Computed values

Within DFT (PBEsol), cubic BAs(110) in F$\bar{4}$3m (10.1 Å film) is found to have a mean nearest-neighbour (NN) spacing of 2.037 Å, an extent of the slab's atomic coordinates along the surface normal of 8.789 Å and a minimum interatomic distance of 1.999 Å.

Within DFT-LDA, a 2D sheet of Ga$_{2}$SeS in P6$_{3}$mc (3 layers) is found to have an effective mass of electrons of 0.17 mₑ.

Within LAK, the neutral Pt vacancy (4-fold site) in Ga$_{2}$Pt$_{2}$TaSc in Pmc2$_{1}$ (24-atom cell) is found to have a density of states within about 0.4 eV of the Fermi energy of 0.504 states/eV per atom.

Sn replacing Al (site 2 of 2) in Zr$_{2}$Al$_{4}$C$_{5}$ in R$\bar{3}$m (25% Sn) was studied in WC, where its density of states within about 0.4 eV of the Fermi energy equals 0.110 states/eV per atom.